DFT results

| Crystal | Symmetry | System | Method | Remark | Result |
|---|---|---|---|---|---|
| Au2 Cu2 Li1 Zr1 | Imm2, orthorhombic | - | MS0 | - | density of states within about 0.4 eV of the Fermi level 0.505 states/eV per atom |
| Ir1 Si2 Y2 | C2/m, monoclinic | Mn atom occupying an Ir lattice site (Mn(Ir)), substitution level 1/6 | DFT-PBEsol | - | density of states within about 0.4 eV of the Fermi level 0.612 states/eV per atom |
| CaZr3N4 | P63/mmc | neutral Ca vacancy, 48-atom cell | DFT-HSE06 | - | density of states within about 0.4 eV of the Fermi level 0.173 states/eV per atom |
| Fe3PtN | Pm-3m | C substituting for N, 12.5% C | DFT-r2SCAN | - | density of states within about 0.4 eV of the Fermi level 0.683 states/eV per atom; spin polarisation near the Fermi level -73.41 %; net spin moment of the cell 70.75 μB; largest spin moment on one atom 2.800 μB |
| Rh12 Sb3 V1 | Im-3m, cubic | - | OFR2 | - | density of states within about 0.4 eV of the Fermi level 0.677 states/eV per atom |
| Ga5 Pd1 Sc3 | P31m, trigonal | neutral Sc vacancy defect (Vac(Sc)), supercell of 27 atoms | DFT-HSE06 | - | density of states within about 0.4 eV of the Fermi level 0.270 states/eV per atom |
| ordered Ta0.25Nb0.75As0.25P0.75 | Cm, monoclinic | Sb atom occupying a P lattice site (Sb(P)) (site 5 of 6), substitution level 1/12 | r2SCAN-L | - | density of states within about 0.4 eV of the Fermi level 0.262 states/eV per atom |
| Ti2TaAl3 | Cmmm | neutral Al vacancy (next to 4 Al, 4 Ta and 4 Ti), 36-atom cell | DFT-HSE06 | - | density of states within about 0.4 eV of the Fermi level 0.513 states/eV per atom |
| Pt3Ni2CuAl6 | P2/m | - | SOGGA | - | density of states within about 0.4 eV of the Fermi level 0.349 states/eV per atom |
| Cu3AsSe4 | I-42m | - | AM05 | - | density of states within about 0.4 eV of the Fermi level 0.385 states/eV per atom |
| 1T-VSe2 | - | Mo atom occupying a vanadium lattice site (Mo(V)), substitution level 1/9 | r2SCAN+D3(BJ) | doubtful | density of states within about 0.4 eV of the Fermi level 0.553 states/eV per atom; spin polarisation near the Fermi level 42.08 %; net spin moment of the cell 7.452 μB; largest spin moment on one atom 1.246 μB |
| Li1 Nb4 O6 | Pmmm, orthorhombic | neutral Nb vacancy defect (Vac(Nb)) (site 1 of 3), supercell of 33 atoms | HSEsol | - | density of states within about 0.4 eV of the Fermi level 0.188 states/eV per atom |
| B2 TiRu | Pm-3m | In substituting for Ti, 1 in 16 | DFT-HSE06 | - | density of states within about 0.4 eV of the Fermi level 0.134 states/eV per atom |
| Ir1 Mg1 Ru1 Sn1 | F-43m, cubic | Sb atom occupying a Sn lattice site (Sb(Sn)), x_Sb = 25% | HSEsol | - | density of states within about 0.4 eV of the Fermi level 0.180 states/eV per atom |
| CaPtSi | P213 | - | r2SCAN+SOC | - | density of states within about 0.4 eV of the Fermi level 0.261 states/eV per atom |
| D022 VAl3 | I4/mmm, tetragonal | Mn atom occupying an Al lattice site (Mn(Al)) (site 1 of 2), x_Mn = 3.7% | SCAN+rVV10 | - | density of states within about 0.4 eV of the Fermi level 0.298 states/eV per atom; spin polarisation near the Fermi level -25.41 %; net spin moment of the cell 6.293 μB; largest spin moment on one atom 3.616 μB |